Computed values

When FeMo3O6 in Pc is calculated with r²SCAN+U (remark: the magnetic order is undecided), the maximum local magnetic moment is 3.33 μB, the magnetization is 0.00 T and the energy gain of the FM state over the most stable alternative spin configuration is -62.1 meV per magnetic atom.

We ran r²SCAN on Co2 Fe5 P1 in No. 139 and found that its maximum local magnetic moment is 2.82 μB, its magnetization is 2.21 T, its unsigned degree of spin polarisation at E$_{F}$ is 44 % and its energy gain of the FM state over the most stable alternative spin configuration is 135 meV per magnetic atom.

When B6 Fe1 V2 in No. 166 is calculated with PBE, the maximum local magnetic moment is 1.31 μB, the magnetization is 0.00 T, the unsigned degree of spin polarisation at E$_{F}$ is 0.0 % and the energy gain of the FM state over the most stable alternative spin configuration is -19 meV per magnetic atom.

When Cu2 Ni1 O3 in No. 12 is calculated with r²SCAN, the maximum local magnetic moment is 1.55 μB and the magnetization is 0.00 T.